According to r2SCAN, η-Sn4Au (Ccce, No. 68) (+0.8% (001) biaxial strain) has a softest optical mode frequency at q = 0 (negative if unstable) of 32.19 cm^-1.
According to PBEsol, BiCsFr2H2F4 (I4/mmm, No. 139) has a softest optical mode frequency at q = 0 (negative if unstable) of -244.3 cm^-1, an average ε∞ of 3.234, a zero-frequency electronic refractive index (directional average) of 1.798 and a birefringence Δn (ne − no) of 0.304.
According to PET-OMat-S (machine-learned potential), Sc3Ti3In2 intermetallic (Amm2, No. 38) has a softest optical mode frequency at q = 0 (negative if unstable) of 91.28 cm^-1.
At the PBEsol level, ordered ZnS0.2Te0.8 (R3m, No. 160) (under +2.25% shear between [11-20] and [0001]) shows a softest optical mode frequency at q = 0 (negative if unstable) of 29.98 cm^-1.